crystal & symmetry & case & lab value & method & remark & result \\
\hline
WTiSeTe3 & P3m1 & at 1 GPa & - & DFT-LDA & - & volume 22.7 Å³/atom \\
hexagonal HfMoN$_{2}$ & P$\bar{6}$ & - & - & MACE-MPA-0 (machine-learned potential) & - & lowest optical phonon at the zone centre (negative if imaginary) 70.18 cm⁻¹ \\
TlAlSb2 & P-4m2 & - & - & PBE0 & doubtful: the run may have ended in a false, metastable or unconverged electronic or spin state & calculated band gap 0.00 eV \\
trigonal Ge$_{2}$Ga$_{2}$Te$_{5}$ & P$\bar{3}$m1 & -2.4% biaxial strain parallel to (0001) & - & DFT-LDA & doubtful & density of states within about 0.2 eV of the Fermi level 0.405 states/eV per atom; energy relative to the unstrained cell 9.241 meV/atom \\
monoclinic Ti$_{4}$GeSi$_{7}$ & C2 & ε_[001] = -3%, uniaxial & - & PET-OMAD-S (machine-learned potential) & - & energy relative to the unstrained cell 15.08 meV/atom; uniaxial stress, positive in tension -11.96 GPa \\
GeSe & - & atomically thin sheet, +1.5% in-plane biaxial strain & - & DFT (PBEsol) & - & energy relative to the unstrained cell 3.492 meV/atom; mean in-plane stress, positive in tension 0.945 N/m \\
tetragonal CoNi$_{4}$Si$_{10}$ & I4/mmm & - & - & r2SCAN+rVV10 & - & volume 12.7 Å³/atom \\
half-Heusler YPtBi & - & - & - & optB88-vdW & - & volume 25.7 Å³/atom \\
cubic SrCaFeBiO$_{6}$ & F$\bar{4}$3m & - & - & DFT (PBEsol) & not the ground state & density 6.189 g/cm³; mean distance to the nearest neighbour 2.090 Å; lattice constant a 8.064 Å; mean distance from the Bi site to its 6 nearest neighbours 2.172 Å \\
orthorhombic Si$_{4}$CGe$_{3}$ & Amm2 & ε_[010] = +0.8%, uniaxial & - & PET-OMat-S (machine-learned potential) & - & volume 18.7 Å³/atom \\
monoclinic Sr$_{5}$V$_{2}$SbO$_{10}$ & Cm & - & - & PBE+U & - & volume 14.9 Å³/atom \\
GaAlN2 & P3m1 & -1.6% biaxial strain in the (0001) plane & - & DFT (r2SCAN) & - & volume 10.7 Å³/atom \\
monoclinic HfNb$_{2}$TiSi$_{8}$ & Cm & - & - & DFT (PBEsol) & - & density of states within about 0.4 eV of the Fermi level 0.397 states/eV per atom \\
hcp Mg & P63/mmc & -2.4% biaxial strain in the (11-20) plane & - & MACE-MPA-0 (machine-learned potential) & - & lowest optical phonon at the zone centre (negative if imaginary) 121.3 cm⁻¹ \\
Na4CuPdF8 & P-1 & +2.4% biaxial strain in the (001) plane & - & MACE-MPA-0+D3(BJ) (machine-learned potential) & - & energy relative to the unstrained cell 3.087 meV/atom; mean in-plane stress, positive in tension 1.511 GPa \\
tetragonal Ag$_{2}$FBr & P4/nmm & - & - & PET-MAD-S 1.6 (machine-learned potential) & - & volume 20.0 Å³/atom \\
monoclinic TiGe$_{2}$O$_{6}$ & C2 & ε_[001] = +1.5%, uniaxial & - & DFT (PBEsol) & doubtful & hole mass (harmonic mean over directions) 4.211 m_e \\
Cs2PtCl6 & Fm-3m & - & - & DFT (PBE) & - & static dielectric constant 6.1 \\
GeS$_{2}$-II & - & -1.5% biaxial strain parallel to (110) & - & PBE+D3(BJ) & - & mean electron effective mass 0.69 m_e \\
orthorhombic CsLiO & Cmcm & - & - & DFT (PBEsol) & without LO-TO splitting & highest zone-center phonon frequency 815 cm-1 \\
NaMgBO3 & C2/c & - & - & HSE06@PBE & - & calculated band gap 5.36 eV \\
rock-salt MgS & Fm-3m & +0.75% biaxial strain in the (111) plane & unstrained MgS (Fm-3m): refractive index = 2.268 (at 589 nm, 298 K); unstrained MgS (rock-salt, Fm-3m): electronic permittivity = 5.11 & DFT (PBEsol) & - & mean electronic relative permittivity 5.480; long-wavelength refractive index (mean over directions) 2.341; birefringence (extraordinary less ordinary index) -0.004 \\
orthorhombic Li$_{2}$TaNbO$_{6}$ & Amm2 & +1.5% biaxial strain parallel to (100) & - & DFT (r2SCAN) & - & calculated smallest direct gap 3.856 eV \\
triclinic Li$_{2}$Ga$_{2}$SiGe$_{3}$O$_{12}$ & P1 & lattice fixed to that of Li$_{2}$Al$_{2}$SiGe$_{3}$O$_{12}$ & - & DFT (PBE) & - & mean electron effective mass 0.38 m_e \\
orthorhombic MnFe$_{2}$Pt$_{4}$Ni$_{5}$ & Pmmm & ε_[100] = -2%, uniaxial & - & DFT (PBEsol) & - & calculated band gap 0.00 eV \\
rhombohedral CoAg & R$\bar{3}$m & - & - & DFT (r2SCAN) & - & density of states within about 0.2 eV of the Fermi level 0.522 states/eV per atom; mean Fermi velocity 5.496 10⁵ m/s; spin polarisation near the Fermi level -52.29 %; largest spin moment on one atom 2.019 μB \\
monoclinic B$_{2}$NP & Cm & - & - & MACE-MPA-0 (machine-learned potential) & - & shear modulus (Hill average) 104.7 GPa; Young's modulus (Hill average) 265.8 GPa; Poisson's ratio (Hill average) 0.269; Vickers hardness (empirical estimate) 15.81 GPa; longitudinal speed of sound in a polycrystal 10.32 km/s; transverse speed of sound in a polycrystal 5.797 km/s \\
LaYTa2O8 & C2 & - & - & SevenNet-l3i5 (machine-learned potential) & - & bulk modulus 135 GPa \\
cubic PbSi & Pm$\bar{3}$m & - & - & DFT (PBEsol) & - & density of states within about 0.2 eV of the Fermi level 0.613 states/eV per atom; mean Fermi velocity 12.02 10⁵ m/s \\
alpha-WO$_{3}$ & P4/ncc & - & WO3 (P21/c): formation enthalpy = -201.45 kcal/mol, or -2.1839 eV/atom (298 K, yellow form) & revTPSS & - & formation energy -1.97 eV/atom \\
orthorhombic GeZr$_{2}$O$_{6}$ & Immm & - & - & DFT (r2SCAN) & - & volume 10.4 Å³/atom \\
cubic perovskite BaZrO$_{3}$ & - & +1.5% shear, axes [001] and [110] & - & DFT (PBE) & - & mean electron effective mass 0.51 m_e \\